substitutional Al on the Hf site with a paired O vacancy at the 180° domain boundary on the (010) plane in polar Pca2₁ HfO₂, wall conserving the tetragonal pattern and polar-layer registry, q = +1 complex involving a 3-coordinate O site, at (0, 0, 0) and (0.25, -0.25, 0.25) in the paraelectric parent cell, one per 53 Å² of wall | HSE06 on r2SCAN+rVV10 geometries (remark: not checked against measurements; the defect partly reverses its neighbours; uncorrected for its images' field, which can attract the wall) | abs(ΔE) between the two domains 0.607 eV